Simulation summary

RPA@r2SCAN run on Pd2AuIn (P4/mmm) finished: formation energy = -0.50 eV/atom
PET-OMat-S (machine-learned potential) run on VCo (P4/nmm) finished: formation energy = -0.11 eV/atom
HSE run on hexagonal Nb2NiAl3 (#194) (remark: doubtful: it includes the strain energy of another functional's geometry) finished: formation energy = -0.60 eV/atom
HSE run on trigonal BaIrSnO6 (#149) (remark: doubtful: it includes the strain energy of another functional's geometry) finished: formation energy = -1.51 eV/atom
r2SCAN+rVV10 run on cubic Cs2ScAgH6 (#225) (remark: doubtful: it includes the strain energy of another functional's geometry) finished: formation energy = -0.20 eV/atom
GGA-PBEsol run on Hf2RhHg3 (P4mm) finished: formation energy = -0.28 eV/atom
r²SCAN run on Mn3STe2 (P3m1) (remark: doubtful: it includes the strain energy of another functional's geometry) finished: formation energy = -0.65 eV/atom
rev-vdW-DF2 run on rhombohedral Sn3S2SeTe3 (#146) finished: formation energy = -0.21 eV/atom
r²SCAN run on orthorhombic NiCu5Sn2 (#25) finished: formation energy = 0.00 eV/atom
LDA run on monoclinic AuRhS2 (#13) (remark: doubtful: it includes the strain energy of another functional's geometry) finished: formation energy = -0.44 eV/atom
SOGGA run on rhombohedral Al2B5N4Sb3 (#160) (remark: doubtful: it includes the strain energy of another functional's geometry) finished: formation energy = 0.11 eV/atom
r²SCAN run on Au5In (P2/m) finished: formation energy = -0.09 eV/atom
HSE run on PdSi2 (I4/mmm) (remark: doubtful: it includes the strain energy of another functional's geometry) finished: formation energy = 0.02 eV/atom
r²SCAN run on monoclinic Sc3SiSe2 (#12), C2/m-ordered finished: formation energy = -1.56 eV/atom
SCAN+rVV10 run on tetragonal Ca2ScAg4Ge3 (#115) finished: formation energy = -0.41 eV/atom
PET-OMat-S+D3(BJ) (machine-learned potential) run on orthorhombic Au2HgSiS2Se2 (#42) finished: formation energy = -0.16 eV/atom
r²SCAN run on rhombohedral GdYSb2 (#166) (remark: doubtful: it includes the strain energy of another functional's geometry) finished: formation energy = -1.36 eV/atom
RPA@r2SCAN run on trigonal HgSbAs (#156) (remark: doubtful: it includes the strain energy of another functional's geometry) finished: formation energy = 0.09 eV/atom
r2SCAN+rVV10 run on monoclinic TaSn3S2Se6 (#10) finished: formation energy = -0.56 eV/atom
GGA-PBEsol run on cubic Zr7AlN2 (#225) finished: formation energy = -0.88 eV/atom
PBEsol+D3(BJ) run on trigonal BAl3P3As (#156) finished: formation energy = -0.21 eV/atom
WC run on orthorhombic CaMn2NP (#63) (remark: doubtful: it includes the strain energy of another functional's geometry) finished: formation energy = -0.92 eV/atom
MS1 run on orthorhombic Pt3CuAl4 (#47) (remark: doubtful: it includes the strain energy of another functional's geometry) finished: formation energy = -0.89 eV/atom
HSE run on triclinic FeMn3Ni3 (#1) (remark: doubtful: it includes the strain energy of another functional's geometry) finished: formation energy = 0.31 eV/atom
GGA-PBEsol run on 14H-SiC (P3m1) finished: formation energy = -0.27 eV/atom [measured: SiC (β, cubic, F-43m): formation enthalpy -65.3 kJ/mol (298 K)]
GGA-PBEsol run on cubic H8N2ClF (#216) finished: formation energy = -0.80 eV/atom
r²SCAN run on trigonal Ca2TeF2 (#164) finished: formation energy = -3.18 eV/atom
r²SCAN run on tetragonal In5Sn3 (#123) finished: formation energy = 0.09 eV/atom
r2SCAN+rVV10 run on orthorhombic FrRbMnF5 (#47) finished: formation energy = -3.05 eV/atom
r²SCAN run on MnAg3Se4 (I-42m), spins ferromagnetic (remark: doubtful: it includes the strain energy of another functional's geometry) finished: formation energy = -0.20 eV/atom
GGA-PBEsol run on monoclinic Y4GaAlN6 (#12) finished: formation energy = -1.33 eV/atom
PET-MAD-S 1.6 (machine-learned potential) run on orthorhombic K2CdPb (#63) finished: formation energy = -0.28 eV/atom